Computed values

Sn₂Si₁₁C (Imm2, orthorhombic) / v2-sregTM / density of states N(E) averaged over approximately E_F ± 0.4 eV 0.123 states/eV per atom
ordered In₂.₅Ga₀.₅Te₄ (I4̄, tetragonal), at 0.5 GPa / PBEsol / density of states N(E) averaged over approximately E_F ± 0.4 eV 0.267 states/eV per atom
Nb3MnSi2Sn2 (P-6m2), on the lattice of Nb3TiSi2Sn2 / r2SCAN / density of states N(E) averaged over approximately E_F ± 0.4 eV 0.456 states/eV per atom / spin polarization near the Fermi level -2.90 % / highest spin magnetic moment among all atomic sites 3.000 μ_B
SrScS₂ (Imma, orthorhombic), C2/m order / HSE06 / density of states N(E) averaged over approximately E_F ± 0.4 eV 0.332 states/eV per atom
Sc6TaO12 (R-3), on the lattice of Gd6TaO12 / TM / density of states N(E) averaged over approximately E_F ± 0.4 eV 0.617 states/eV per atom
Ti2FeIr2CuGa2 (I-4) / BLYP / density of states N(E) averaged over approximately E_F ± 0.4 eV 0.409 states/eV per atom
HfSnTe₄ (P3̄m1, trigonal) / HSE06+D3(BJ) / density of states N(E) averaged over approximately E_F ± 0.4 eV 0.172 states/eV per atom
Y₁₂AlSn₃ (P4/mmm, tetragonal) / BEEF-vdW / density of states N(E) averaged over approximately E_F ± 0.4 eV 1.280 states/eV per atom
Cu₃SbTe₄ (Fmm2, orthorhombic), I-4 order / HSE06 / density of states N(E) averaged over approximately E_F ± 0.4 eV 0.185 states/eV per atom
Ru₂PtMn (Pmmm, orthorhombic) / HSE06 / density of states N(E) averaged over approximately E_F ± 0.4 eV 0.502 states/eV per atom / highest spin magnetic moment among all atomic sites 3.838 μ_B
La₄AgSe₇ (C2/m, monoclinic) / WC / density of states N(E) averaged over approximately E_F ± 0.4 eV 0.098 states/eV per atom
Hf₂TiNi₄Ge₄ (Immm, orthorhombic), -0.8% uniaxial strain along [010] / PBEsol / density of states N(E) averaged over approximately E_F ± 0.4 eV 0.448 states/eV per atom / strain energy per atom 0.633 meV per atom / applied uniaxial stress (σ > 0 for tension) -1.636 GPa
ZrSnPt₃Se₁₀ (P3m1, trigonal), +1.6% biaxial strain in the (0001) plane, other dimensions held / LDA / density of states N(E) averaged over approximately E_F ± 0.4 eV 0.224 states/eV per atom
YMnC₂ (Cmcm, orthorhombic), spins up-up-down-down / LDA / density of states N(E) averaged over approximately E_F ± 0.4 eV 0.643 states/eV per atom / highest spin magnetic moment among all atomic sites 0.855 μ_B
Fe3Cu5 (P2/m), at 16 GPa / HSE06 (remark: doubtful: the run may have ended in a false, metastable or unconverged electronic or spin state) / density of states N(E) averaged over approximately E_F ± 0.4 eV 0.314 states/eV per atom / highest spin magnetic moment among all atomic sites 3.242 μ_B
Mg₂VPN₄ (Fmm2, orthorhombic) / PBEsol / density of states N(E) averaged over approximately E_F ± 0.4 eV 0.350 states/eV per atom / highest spin magnetic moment among all atomic sites 1.044 μ_B
As₈Te₃ (R3̄m, rhombohedral), -3% biaxial strain in the (0001) plane / optB88-vdW / density of states N(E) averaged over approximately E_F ± 0.4 eV 0.229 states/eV per atom
Sr₈CuN₄ (R3̄m, rhombohedral) / N12 / density of states N(E) averaged over approximately E_F ± 0.4 eV 0.288 states/eV per atom
MnCoPd2Ni8 (P-1), +1.6% biaxial strain in the (001) plane / r2SCAN (remark: doubtful: the run may have ended in a false, metastable or unconverged electronic or spin state) / density of states N(E) averaged over approximately E_F ± 0.4 eV 0.916 states/eV per atom / spin polarization near the Fermi level -67.41 % / strain energy per atom 7.573 meV per atom / mean in-plane stress σ_∥ (positive = tensile) 5.321 GPa
C10H6Br2AgCl4N2 (P-1), at 1 GPa / rVV10 (remark: doubtful: the average over energy may be far from the value at the Fermi level itself, and can even change the other way) / density of states N(E) averaged over approximately E_F ± 0.4 eV 0.113 states/eV per atom
CoNi12Au3 (P4/mmm) / PBEsol / density of states N(E) averaged over approximately E_F ± 0.4 eV 1.460 states/eV per atom / spin polarization near the Fermi level -59.75 % / shear modulus (VRH average) 89.32 GPa / E_Hill 235.6 GPa / second-order elastic constant C11 292.1 GPa / second-order elastic constant C12 181.9 GPa
ordered Mo₀.₂₅W₀.₇₅Te₂ (Cm, monoclinic) / r2SCAN+D3(BJ) / density of states N(E) averaged over approximately E_F ± 0.4 eV 0.238 states/eV per atom / energy relative to the Pm ordering -0.339 meV per atom
ZrWO₄ (I4₁/amd, tetragonal) / PBEsol / density of states N(E) averaged over approximately E_F ± 0.4 eV 0.662 states/eV per atom / shear modulus (VRH average) 97.27 GPa / E_Hill 262.2 GPa / ν (Hill average) 0.348 / longitudinal acoustic velocity (polycrystalline average) 6.753 km s⁻¹ / shear sound speed (polycrystalline) 3.262 km s⁻¹
Ag₄Sn₃Se₈ (R3̄m, rhombohedral), -2.4% biaxial strain in the (11-20) plane, other dimensions held / PBEsol / density of states N(E) averaged over approximately E_F ± 0.4 eV 0.292 states/eV per atom / strain energy per atom 13.69 meV per atom / mean in-plane stress σ_∥ (positive = tensile) -3.930 GPa